Q: What does vdW-DF2 give for the (11-20) facet of Fe5Co (P-3m1, trigonal) (5.9 Å thick film)?
A: The total magnetic moment per atom is 2.35 Bohr magnetons per atom.

Task: estimate the HSE06 result for VCu3O6 (Cmc2_1, orthorhombic).
Answer: total magnetic moment per atom 0.20 Bohr magnetons per atom

Q: What does HSE06 give for CoNi4Cu5 (C2/m, monoclinic)?
A: The total magnetic moment per atom is 0.53 Bohr magnetons per atom.

Q: What does HISS give for the (11-20) facet of InMnGaF6 (P312, trigonal) (5.4 Å thick film)?
A: The total magnetic moment per atom is 0.56 Bohr magnetons per atom.

Task: estimate the r2SCAN result for the (110) facet of Ti2RuNi2Al5 (P4/mmm, tetragonal) (4.1 Å thick film).
Answer: total magnetic moment per atom 0.21 Bohr magnetons per atom

Task: estimate the HSE06 result for the (10-10) facet of K2AgNiBr6 (R-3, rhombohedral) (6.3 Å thick film).
Answer: total magnetic moment per atom 0.23 Bohr magnetons per atom

Task: estimate the HSE06 result for TmMn2Ge2 (I4/mmm, tetragonal).
Answer: total magnetic moment per atom 1.86 Bohr magnetons per atom

Q: What does r2SCAN+rVV10 give for the (11-20) facet of RbLiRhF6 (P312, trigonal) (7.9 Å thick film)?
A: The total magnetic moment per atom is 0.11 Bohr magnetons per atom.

Task: estimate the PBEsol result for the (100) facet of TaCo5 (Cmmm, orthorhombic) (5.3 Å thick film).
Answer: total magnetic moment per atom 1.01 Bohr magnetons per atom

Q: What does HSE06 give for the (001) facet of FeCo3Ge (Cmcm, orthorhombic) (5.9 Å thick film)?
A: The total magnetic moment per atom is 1.71 Bohr magnetons per atom.

Task: estimate the PBEsol result for Co4Fe3Ni (P-4m2, tetragonal).
Answer: total magnetic moment per atom 1.81 Bohr magnetons per atom

Q: What does HSE03 give for TbNi2Ge2 (I4/mmm, tetragonal)?
A: The total magnetic moment per atom is 1.23 Bohr magnetons per atom.

Q: What does PBEsol give for the (010) surface of Na2CrF4 (P21/c) (18.7 Å film)?
A: The total magnetic moment per atom is 0.57 Bohr magnetons per atom.

Task: estimate the PBEsol+SOC result for the (010) surface of LiCrGe2O6 (C2/c) (8.5 Å film).
Answer: total magnetic moment per atom 0.30 Bohr magnetons per atom

Q: What does PBEsol give for the (100) facet of FePtCu2 (I-4m2, tetragonal) (7.4 Å thick film)?
A: The total magnetic moment per atom is 0.83 Bohr magnetons per atom.

Q: What does r2SCAN+rVV10 give for the (11-20) surface of LiRaFeF6 (P312) (8.0 Å film)?
A: The total magnetic moment per atom is 0.56 Bohr magnetons per atom.